| Crystal | Case | Method | Remark | Result |
|---|---|---|---|---|
| freestanding (011)-oriented Hf0.5Zr0.5O2 thin film 8 cation layers thick, cut from the ferroelectric orthorhombic Pca2_1 phase | polar axis c, Hf and Zr in alternate planes, at -1.5% biaxial strain, bare, faces named by its polarization as cut | one-shot HSE06 on r2SCAN+rVV10 orbitals and geometries | not checked against measurements; the film left that phase as it relaxed, and what it became depends on the search | surface excess energy per unit area, averaged over both sides and referenced to the equally strained crystal 1.207 J/m2; energy relative to the unstrained bulk monoclinic (P21/c) phase 426.2 meV per cation |
| freestanding (-101)-oriented monoclinic HfO2 (P21/c) thin film with a thickness of 4 cation layers | clean surface | one-shot HSE06 on r2SCAN+rVV10 orbitals and geometries | not checked against measurements; the film left that phase as it relaxed, and what it became depends on the search | surface excess energy per unit area relative to the parent crystal, averaged over both sides 1.409 J/m2; energy above the bulk monoclinic (P21/c) polymorph 762.6 meV per cation |
| freestanding (111)-oriented ZrO2 thin film 5 cation layers thick, cut from the ferroelectric orthorhombic Pca2_1 phase | polar axis c, with 1 × (O²⁻ added on the positive face and O²⁻ taken off on the negative face) per 46 Å² cell | r2SCAN on r2SCAN+rVV10 geometries | not checked against measurements; includes the effect of the field from its faces' net charge | surface excess energy per unit area relative to the parent crystal, averaged over both sides 1.343 J/m2; energy above the bulk monoclinic (P21/c) polymorph 433.6 meV per cation; reaction energy per pair of charges placed on the surfaces, relative to the clean slab (negative if favourable) -0.031 eV |
| (0001) slab in vacuum with 5 cation layers cleaved from bulk wurtzite GaN (space group P6_3mc) | clean surface | PBEsol on r2SCAN+rVV10 geometries | not checked against measurements; unsure, as the film's gap is nearly or fully closed in r2SCAN+rVV10; includes the effect of the field from its faces' net charge; it may have no barrier to the lower form; only metastable | surface excess energy per unit area relative to the parent crystal, averaged over both sides 3.031 J/m2; energy difference ΔE relative to the bulk P63mc wurtzite polymorph 664.7 meV per cation |
| a free-standing (-201) film of 4 cation layers cut from θ (C2/m) Al2O3 | indexed on a 11.8 × 2.9 × 5.6 Å cell, bare | HSE06 on r2SCAN+rVV10 geometries | not checked against measurements; the film left that phase as it relaxed, and what it became depends on the search | surface excess energy per unit area relative to the parent crystal, averaged over both sides 1.291 J/m2; energy relative to the bulk α (corundum, R-3c) phase 458.8 meV per cation; vacuum-level difference ΔE_vac between the two sides (absolute value) 0.00 eV |